Calculations on the metathesis reaction MoOF4 + SiH2Cl2 → MoOClF3 + SiH2ClF in the gas phase with CCSD(T)//ωB97X-D3(BJ) (remark: not checked against measurements; its basis overbinds saddles with such heavy atoms, so the barrier is probably too low) yield an activation enthalpy at 298 K (from separated reactants, singlet path) of 44.6 kJ/mol.
Calculations on the gas-phase reaction B(NHMe)3 → BH(NHMe)2 + HN=CH2 with ωB97M(2)//PBE0-D3(BJ) (remark: not checked against measurements) yield an activation enthalpy at 298 K (one step) of 319.0 kJ/mol.
With PW6B95-D3(BJ)//ωB97X-D3(BJ), we obtain for the gas-phase reaction Hf(CH3O)3Cp + C6H5OH → Hf(OC6H5)(CH3O)2Cp + CH3OH (second reactant: a molecular model of a phenolic hydroxyl; surface modeled: an oxidised carbon mask, or a resist) (remark: not checked against measurements; the saddle lies below the separated products) an activation enthalpy at 298 K (from separated reactants, singlet path) of -15.0 kJ/mol.
Calculations on the gas-phase insertion Pt(MeCp)(CH3)3 + SiH2 → Pt(SiH2CH3)(MeCp)(CH3)2 with PW6B95-D3(BJ)//ωB97X-D3(BJ) (remark: the same calculation in ωB97M-V missed its lab check on activation energies; a lower saddle may exist) yield an activation enthalpy at 298 K (from separated reactants, singlet path) of -13.5 kJ/mol.
Calculations on the gas-phase reaction GeMe3(iPr) → GeHMe3 + propene with ωB97M(2)//PBE0-D3(BJ) (remark: not checked against measurements) yield an activation enthalpy at 298 K (one step) of 402.5 kJ/mol.
Calculations on the gas-phase ligand exchange Si(CH3)3(N(CH3)2) + SiH2Cl2 → SiCl(CH3)2(N(CH3)2) + SiH2ClCH3 with r²SCAN-D4//ωB97X-D3(BJ) (remark: not checked against measurements) yield an activation enthalpy at 298 K (from separated reactants, singlet path) of 179.7 kJ/mol.
Calculations on the gas-phase reaction CH3CH2OH → C2H4 + H2O with ωB97M(2)//PBE0-D3(BJ) (remark: the same calculation in ωB97M-V missed its lab check on main-group barriers) yield an activation enthalpy at 298 K (one step) of 272.6 kJ/mol.
With CCSD(T)//PBE0-D3(BJ), we obtain for the gas-phase reaction SeHI → Se + HI (remark: not checked against measurements; the products need a change of spin) an activation enthalpy at 298 K (one step) of 216.2 kJ/mol.
With ωB97M-V//PBE0-D3(BJ), we obtain for the gas-phase reaction Rh(allyl)3 + NH3 → Rh(allyl)2(NH2) + propene (remark: not checked against measurements; the barrier from the reactants' complex may be much higher) an activation enthalpy at 298 K (one step, from separated reactants) of 144.5 kJ/mol, a Gibbs energy of activation at 298 K and 1 bar (one step, from separated reactants) of 187 kJ/mol, a Gibbs energy of activation at 500 K and 1 bar (one step, from separated reactants) of 217 kJ/mol and a Gibbs energy of activation at 700 K and 1 bar (one step, from separated reactants) of 247 kJ/mol.
Calculations on the gas-phase reaction Hf(MeCp)2(CH3)2 + SiH3OH → Hf(OSiH3)(MeCp)2(CH3) + CH4 (second reactant: a molecular model of a lone silanol, in its smallest model; surface modeled: silica) with PW6B95-D3(BJ)//ωB97X-D3(BJ) (remark: not checked against measurements) yield an activation enthalpy at 298 K (from separated reactants, singlet path) of 2.5 kJ/mol.
With ωB97M-V//ωB97X-D3(BJ), we obtain for the gas-phase reaction MoOF4 + B(OH)(OSiH3)2 → MoO(OB(OSiH3)2)F3 + HF (second reactant: a molecular model of boron's hydroxyl; surface modeled: silica) (remark: not checked against measurements) an activation enthalpy at 298 K (from separated reactants, singlet path) of 27.1 kJ/mol.
With r²SCAN-D4//ωB97X-D3(BJ), we obtain for the gas-phase formation of SnCl3I and HCl from SnCl4 and HI by protonolysis (remark: the same calculation in ωB97M-V missed its lab check on activation energies) an activation enthalpy at 298 K (from separated reactants, singlet path) of 49.9 kJ/mol.
Calculations on the gas-phase ligand exchange Pt(MeCp)(CH3)3 + SiH2Cl2 → PtH(MeCp)(CH3)2 + SiHCl2CH3 with r²SCAN-D4//ωB97X-D3(BJ) (remark: not checked against measurements; part of the path wasn't followed, so the barrier may be higher) yield an activation enthalpy at 298 K (from separated reactants, singlet path) of 120.8 kJ/mol.
With ωB97M(2)//PBE0-D3(BJ), we obtain for the gas-phase reaction IrCl(PF3)2 + H2 → IrH(PF3)2 + HCl (remark: not checked against measurements; the saddle lies below the separated products; oxidative addition wasn't searched) an activation enthalpy at 298 K (one step, from separated reactants) of 32.5 kJ/mol.
Calculations on the gas-phase reaction As(OMe)3 + NH3 → As(NH2)(OMe)2 + MeOH with ωB97M(2)//PBE0-D3(BJ) (remark: not checked against measurements; the barrier from the reactants' complex may be much higher) yield an activation enthalpy at 298 K (one step, from separated reactants) of 132.5 kJ/mol.
Calculations on the gas-phase reaction SeH(NEtMe) → SeH(NHMe) + C2H4 with PBE0-D3(BJ) (remark: not checked against measurements) yield an activation enthalpy at 298 K (one step) of 258.5 kJ/mol and an activation entropy at 298 K and 1 bar (one step) of 1 J/(mol K).
With PBE0-D3(BJ)//ωB97X-D3(BJ), we obtain for the oxidative addition reaction Ru(CO)3 + H2O → RuH(OH)(CO)3 in the gas phase (remark: the same calculation in ωB97M-V missed its lab check on activation energies) an activation enthalpy at 298 K (from separated reactants, singlet path) of -6.9 kJ/mol.
Calculations on the gas-phase reaction Rh(iPr-amd)(C2H4)2 + H2 → RhH(C2H4)2 + HiPr-amd (iPr-amd: N,N'-diisopropylacetamidinato) with CCSD(T)//PBE0-D3(BJ) (remark: not checked against measurements; the saddle lies below the separated products; oxidative addition wasn't searched) yield an activation enthalpy at 298 K (one step, from separated reactants) of 76.4 kJ/mol.
Calculations on the gas-phase reaction Ru(acac)2(CO)2 + NH3 → Ru(NH2)(acac)(CO)2 + Hacac (acac: acetylacetonato) with ωB97M(2)//PBE0-D3(BJ) (remark: not checked against measurements; the saddle lies below the separated products; a lower saddle may have been missed; the barrier from the reactants' complex may be much higher) yield an activation enthalpy at 298 K (one step, from separated reactants) of 97.6 kJ/mol.
With r²SCAN-D4//ωB97X-D3(BJ), we obtain for the gas-phase oxygen transfer Ir(EtCp) + N2O → IrO(EtCp) + N2 (remark: the same calculation in ωB97M-V missed its lab check on activation energies; strong spin-orbit coupling is left out) an activation enthalpy at 298 K (from separated reactants, triplet path) of -141.5 kJ/mol.
With PBE0-D3(BJ), we obtain for the gas-phase reaction Al(C2H5)Br2 → AlHBr2 + C2H4 (remark: the same calculation in ωB97M-V missed its lab check on main-group barriers) an activation enthalpy at 298 K (one step) of 145.5 kJ/mol and an activation entropy at 298 K and 1 bar (one step) of -19 J/(mol K).
Calculations on the abstraction reaction SnCl4 + CH3 → SnCl3 + CH3Cl in the gas phase with r²SCAN-D4//ωB97X-D3(BJ) (remark: the same calculation in ωB97M-V missed its lab check on activation energies) yield an activation enthalpy at 298 K (from separated reactants, doublet path) of 25.6 kJ/mol.
With CCSD(T)//ωB97X-D3(BJ), we obtain for the gas-phase abstraction TiI4 + H → TiI3 + HI (remark: the same calculation in ωB97M-V missed its lab check on activation energies; its basis overbinds saddles with such heavy atoms, so the barrier is probably too low) an activation enthalpy at 298 K (from separated reactants, doublet path) of -0.7 kJ/mol.
With r²SCAN-D4//ωB97M-V, we obtain for the gas-phase reaction As(OEt)3 + H2O → As(OH)(OEt)2 + EtOH (remark: not checked against measurements; the barrier from the reactants' complex may be much higher) an activation enthalpy at 298 K (one step, from separated reactants) of 83.0 kJ/mol.
Calculations on the gas-phase reaction AlCl2(NMe2) → AlHCl2 + MeN=CH2 with CCSD(T)//PBE0-D3(BJ) (remark: not checked against measurements; the saddle lies below the separated products) yield an activation enthalpy at 298 K (one step) of 167.4 kJ/mol.
Calculations on the metathesis reaction MoO2Br2 + SiH(CH3)3 → MoH(O)2Br + SiBr(CH3)3 in the gas phase with PBE0-D3(BJ)//ωB97X-D3(BJ) (remark: not checked against measurements) yield an activation enthalpy at 298 K (from separated reactants, singlet path) of 69.1 kJ/mol.
With CCSD(T)//ωB97X-D3(BJ), we obtain for the abstraction reaction MoOCl4 + CH3 → MoOCl3 + CH3Cl in the gas phase (remark: the same calculation in ωB97M-V missed its lab check on activation energies; its basis overbinds saddles with such heavy atoms, so the barrier is probably too low) an activation enthalpy at 298 K (from separated reactants, doublet path) of 0.0 kJ/mol.
Calculations on the gas-phase ligand exchange WF6 + SiH(CH3)3 → WHF5 + SiF(CH3)3 with ωB97M-V//ωB97X-D3(BJ) (remark: not checked against measurements; part of the path wasn't followed, so the barrier may be higher) yield an activation enthalpy at 298 K (from separated reactants, singlet path) of 79.9 kJ/mol.
With PBE0-D3(BJ)//ωB97X-D3(BJ), we obtain for Ir(acac)(CO)2 + SiH2Cl2 → IrH(SiHCl2)(acac)(CO)2 (oxidative addition, gas phase) (acac: acetylacetonate) (remark: the same calculation in ωB97M-V missed its lab check on activation energies) an activation enthalpy at 298 K (from separated reactants, singlet path) of 40.6 kJ/mol.
Calculations on the gas-phase reaction Ti(MeCp)(OtBu)3 → Ti(MeCp)(OH)(OtBu)2 + Me2C=CH2 with r²SCAN-D4//PBE0-D3(BJ) (remark: not checked against measurements) yield an activation enthalpy at 298 K (one step) of 208.2 kJ/mol.
Calculations on the gas-phase reaction HfCp2Cl2 + C6H5OH → Hf(OC6H5)Cp2Cl + HCl (second reactant: a molecular model of a phenolic hydroxyl; surface modeled: an oxidised carbon mask, or a resist) with PBE0-D3(BJ)//ωB97X-D3(BJ) (remark: not checked against measurements; the saddle lies below the separated products) yield an activation enthalpy at 298 K (from separated reactants, singlet path) of 18.4 kJ/mol.
With PBE0-D3(BJ), we obtain for the gas-phase reaction SiH(NMe2)3 → Si(NMe2)2 + HNMe2 (remark: not checked against measurements) an activation enthalpy at 298 K (one step) of 283.0 kJ/mol and an activation entropy at 298 K and 1 bar (one step) of 6 J/(mol K).